{"formula": "ordered Hf0.5Zr0.5O2", "sg": "Pc", "case": "H interstitial defect adjacent to a substitutional W impurity at the Hf site, polar orthorhombic phase, Hf and Zr in alternate (001) planes, charge -2, C1 symmetry, local vibrational mode: the 2nd highest of 3", "xc": "r2SCAN", "harmonic wavenumber [cm-1]": 1334, "harmonic wavenumber (D in place of the defect's H) [cm-1]": 965}
{"formula": "wurtzite GaN", "sg": "P63mc", "case": "As on N's site next to Li on Ga's site, charge +1, spin 1/2, about C1 symmetry, nucleus: Li with 3 N at 1.89 to 2.06 Å, 1 As at 2.32 Å and 3 Ga at 2.41 to 2.58 Å, part of the defect, 2.32 Å from the atom with the most spin", "xc": "r2SCAN on HSE06 geometries", "remark": "a lower, rearranged state exists; the sign means little, as η is near 1", "quadrupole coupling eQVzz/h of ⁷Li [MHz]": 0.35}
{"formula": "shorted MIM capacitor with a wurtzite Al0.67Sc0.33N(0001) dielectric and Al(111) electrodes", "case": "8 cation planes thick, ordered alloy with zigzag chains of the rarer cation, fcc Al strained to fit the film, abrupt single-domain model, polarized from bottom to top, with one N moved from the film's outermost layer into the electrode at the top interface, one per 55 Å², neutral cell, planes counted from the interface that the polarization points away from", "xc": "r2SCAN+rVV10", "remark": "not checked against measurements; an electrode reconstructed", "mean cation Bader charge in cation plane 1 [e]": 2.22, "mean cation Bader charge in cation plane 2 [e]": 2.23, "mean cation Bader charge in cation plane 3 [e]": 2.22, "mean cation Bader charge in cation plane 4 [e]": 2.23, "mean cation Bader charge in cation plane 5 [e]": 2.23, "mean cation Bader charge in cation plane 6 [e]": 2.22}
{"formula": "pristine Ta(110) surface", "case": "reaction ZnEt* → Zn* + Et* (further dissociation; following ZnEt2 → ZnEt* + Et*; the grafted Zn is bonded to three Ta of the surface), 1.23 nm² supercell", "xc": "r2SCAN+rVV10", "Bader charge of the reacting Ta atom at the transition state [e]": 0.31, "Bader charge of the reacting Zn atom at the transition state [e]": -0.09, "Bader charge of the reacting C atom at the transition state [e]": -0.48}
{"formula": "amorphous In-Ga-Zn-O (In:Ga:Zn = 1:3:2)", "case": "Ga atom (with a share of the trapped electrons; neighbours O at 1.84, 1.89 and 1.90 Å; nearest metal Ga at 2.50 Å; 1.58 Å from the defect) at an O vacancy with one H 2.2 Å away (charge -1; as H on metal; the missing O was bonded to 3 Ga; the metals nearest to the vacant site are Ga at 1.6 Å, Ga at 1.6 Å, Ga at 2.5 Å, Ga at 3.2 Å and Ga at 3.3 Å)", "xc": "r2SCAN ΔSCF", "remark": "not checked against measurements; a learned potential made the glass; metals trap two of the electrons, and in HSE06 such forms are almost never as stable as charge +1; without the cell's charged background, about 0.2 eV higher per unit of positive charge", "core-level Ga 2p binding-energy shift (relative to its element's mean in the defect-free film) [eV]": -0.42}
{"formula": "Mo(CO)6 adsorbed on bare Si0.5Ge0.5(100), with buckled dimers (p(2×2))", "case": "coverage 0.82 per nm², intact", "xc": "HSE06-D3//r2SCAN+rVV10", "remark": "the same calculation in r2SCAN+rVV10 missed its lab check; one random arrangement of the alloy; at best metastable, as a reacted form is lower in r2SCAN+rVV10", "adsorption energy (negative if bound) [eV]": -0.70}
{"formula": "product complex of the gas-phase protolysis Ru(C2H5)Cp(CO)2 + CH3CH2OH → Ru(CH3CH2O)(C2H5)(CO)2 + CpH", "case": "spin-zero state", "xc": "ωB97X-D3(BJ)", "H-C distance (bond that the reaction forms) [Å]": 1.10, "H-C Mayer bond order (bond that the reaction forms)": 0.92}
{"formula": "monoclinic HfO2(001) after amination, with bridge-bonded NH2 at 3.8 nm⁻² and bridge-bonded OH at 3.8 nm⁻²", "case": "surface Hf atom (bonded to 6 O, and to O of the adsorbate; 1.6 Å below the adsorbate-free surface's top heavy atom) beside reacted CO2 (turned into CH2NO2 (with NH2 from the slab, on Hf)), coverage 0.95 × 10¹⁴ cm⁻²", "xc": "r2SCAN+rVV10", "remark": "the surface is metastable, as it has a lower form; other products may be lower", "shortest bond length Hf-O [Å]": 2.02, "longest bond length Hf-O [Å]": 2.23, "bond length Hf-O (to the adsorbate) [Å]": 2.22}